When a 3-atom Ag cluster on the hydroxylated α-Al2O3(0001) surface (bridging OH density 15.3 nm⁻²) (lowest form found, unreacted with the surface) is calculated with PBEsol (remark: the same calculation in r2SCAN+rVV10 missed its lab check), the per-atom dissociation energy of the supported cluster into isolated adatoms is 0.95 eV, the E_(N−1) + E1 − EN (adsorbed clusters and isolated adatom) is 0.94 eV, the E/atom above the bulk metal is 1.68 eV and the Eb = (E_slab + n E_atom − E_cluster/slab)/n is 1.40 eV. When hafnium substituting for a single rhodium atom 3.3 Å beneath the silicon-terminated (011) surface of RhSi in the MnP structure (axes b < a < c) is calculated with rev-vdW-DF2, the Hf height above the topmost atoms of the clean surface is -3.07 Å, the off-site displacement of Hf is 0.30 Å, the r(Hf–nearest Si) is 2.65 Å, the r(Hf–nearest Rh) is 2.69 Å, the net charge on hafnium (Bader partitioning) is 1.48 e and the Δr_max (host atoms) is 0.40 Å. When the gas-phase dissociative ionization e⁻ + tBuI → CH3CICH3⁺ + CH3 + 2 e⁻ (parent molecule: tert-butyl iodide) is calculated with B2GP-PLYP-D3(BJ)//ωB97X-D3(BJ) (remark: this method's mean absolute error is over its lab check's limit), the 0 K thermochemical threshold energy is 10.69 eV. When dissolved W in tetragonal Nb4N3 (I4/mmm) (rich limits set by the pure elements or spontaneous vacancies, ignoring other compounds) is calculated with RPBE on r²SCAN geometries (remark: not checked against measurements; this route is in doubt), the activation energy for interstitial diffusion at equilibrium under Nb-rich conditions, referenced to the most stable site is 8.84 eV and the activation energy for interstitial diffusion at equilibrium under N-rich conditions, referenced to the most stable site is 10.21 eV. We ran r²SCAN+rVV10 on one Sb atom on free-standing monolayer 1H-WS2 with two neighbouring S vacancies in the upper face (at the transition state for passing through) and found that its z coordinate relative to the sheet's mid-plane is -1.28 Å, its Bader partial charge of antimony is 0.75 e, its Hirshfeld moment on Sb is 0.15 μ_B, its net spin moment is 1 μ_B, its r_min(Sb–S) is 2.35 Å and its r_min(Sb–W) is 2.56 Å. We ran r²SCAN on HSE06 geometries on F replacing C complexed with N replacing C in 4H-SiC (4H polytype, charge -1, spin 1/2, on the hexagonal site of C and the quasi-cubic site of C, about C1 symmetry, nucleus: C with 4 Si at 1.88 to 1.93 Å, 1.93 Å from the atom with the most spin) and found that its atomic spin population (Voronoi partitioning) is 0.038 electrons. When near-interfacial V_O in an amorphous SiO2/InGaZnO4 bilayer, both layers amorphous (1.5 Å into the amorphous SiO2 from interface 2, at a site bonded to 2 Si, Fermi level at the VBM of amorphous InGaZnO4, against O2 molecules) is calculated with HISS (remark: one site in one model; includes a wider rearrangement of the stack; the carrier is trapped on other atoms nearby; a lower state of another sort isn't counted; not converged with the cell's size; not checked against measurements), the defect formation energy in charge state 0 is 5.05 eV. We ran r²SCAN+rVV10 on one chromium atom on an unsupported hexagonal BN monolayer with a 21.8° tilt boundary of five- and seven-membered rings, with N-N bonds (at the transition state for passing through) and found that its z coordinate relative to the sheet's mid-plane is 2.10 Å, its Bader partial charge of chromium is 0.47 e, its Hirshfeld moment on Cr is 5.03 μ_B, its net spin moment is 6 μ_B, its r_min(Cr–N) is 2.03 Å and its energy cost of deforming the sheet is 1.68 eV. When the reaction Co(CH2CHCH2)(CO)3* → Co(CH2CHCH2)(CO)2* + CO* on Si-terminated CoSi2(111) is calculated with harmonic transition-state theory on rev-vdW-DF2 (remark: this method missed its lab check on barriers), the log10 of the reverse rate coefficient in s⁻¹ per surface site at 300 °C, for unit coverages of the reacting species is -3.7 and the log10 of the reaction probability per gas-surface collision at 300 °C is -3.9. We ran HSE06 on r²SCAN geometries on a Ga atom (bonded to 4 O; 3.72 Å from the defect) at an O vacancy holding one H (charge +1; as H on metal; the missing O was bonded to 1 Ga and 2 Zn; nearest metals Zn at 1.8 Å, Zn at 2.6 Å, Ga at 3.5 Å, Zn at 3.6 Å and Zn at 3.6 Å) in amorphous InGaZnO4 (a-InGaZnO4) (remark: such values missed their lab check; a learned potential made the glass; includes a lasting rearrangement of the glass; the sign means little, as η is near 1) and found that its ⁷¹Ga QCC (C_Q) is -6.6 MHz. When wurtzite AlN with Cr on 4.17% of the cation sites (stress-free, one quasi-random Al46Cr2N48 cell, uniform polarization reversal through the layered hexagonal structure) is calculated with r²SCAN (remark: not checked against measurements), the polarization reversal barrier is 200.0 meV per formula unit, the energy of the polarization-reversed state with respect to the starting state, for a fixed dopant arrangement is 0.0 meV per formula unit and the spontaneous polarisation along c, taken as half the switched charge is 132.6 μC cm⁻². We ran HSE06 on polar orthorhombic (Pca21) HfO2 with Ce on 6.25% of the cation sites, with the dopants filling adjacent cation planes in turn, normal to the polar phase's c axis (stress-free, Hf30Ce2O64 cell) (remark: not checked against measurements) and found that its VRH bulk modulus is 217 GPa and its Hill-averaged shear modulus is 113 GPa. When the reaction W(CO)6* → W(CO)5* + CO* on Si-terminated tetragonal WSi2(112) is calculated with harmonic transition-state theory on RPBE//rev-vdW-DF2 (remark: the barrier may be far too high, as the path may not begin at the reactant's lowest pose; the reactant is unbound in this method, so this means little), the log10 k_fwd (s⁻¹) at 200 °C is 6.6, the log10 k_fwd (s⁻¹) at 300 °C is 7.5 and the log10 k_fwd (s⁻¹) at 400 °C is 8.2. When the reaction O-H* + Zr(NMe2)4 → O-Zr(NMe2)3* + HNMe2 (Zr(NMe2)4 = tetrakis(dimethylamido)zirconium) at a full inhibitor layer of bis(dimethylamino)dimethylsilane (bound by SiMe2(NMe2)2 + H* → SiC4H12N* + C2H7N; 2.1 per nm²) on amorphous SiO2 surface with an OH density of 4.1 nm⁻² (1.45 nm² cell) is calculated with rev-vdW-DF2//r²SCAN+rVV10 (remark: not checked against measurements; one patch of a glass that a learned potential made; the slab has a lower form), the transition-state level, with the zero of energy at the separated reactants is 0.04 eV, the activation energy from the adsorbed state is 0.68 eV, the ΔE, separated reactants → adsorbed products is -0.92 eV and the overall reaction energy, separated reactants to separated products is -0.59 eV. When a free-standing (100) film of 6 cation layers cut from polar orthorhombic (Pca21) Hf0.5Zr0.5O2 (polar axis c, Hf and Zr in alternate planes, with 2 H2O taken up on each face per 26 Å² cell) is calculated with one-shot HSE06 on r²SCAN+rVV10 orbitals and geometries (remark: not checked against measurements), the energy with respect to the bulk monoclinic (P21/c) phase and isolated H2O at 0 K is 73.7 meV per cation and the E_rel of the parent crystal (reference: bulk monoclinic P21/c) is 66.1 meV per cation. We ran r²SCAN on r²SCAN+rVV10 geometries on a C atom (in C5HF6O2; bonded to 3 F and C; one of 2 alike) of reacted hexafluoroacetylacetone (enol) (split into C5HF6O2 (on Mo) and H (on O)) on Mo(110), with half a layer of O in threefold hollows (2×1) (coverage 0.89 per nm²) (remark: other products may be lower) and found that its Q_Bader of C (ground state) is 1.80 e, its Bader charge of C with the core hole (hole charge included) is 0.76 e and its adsorbate Bader electron gain in the core-hole state (overstates charge transfer) is 0.74.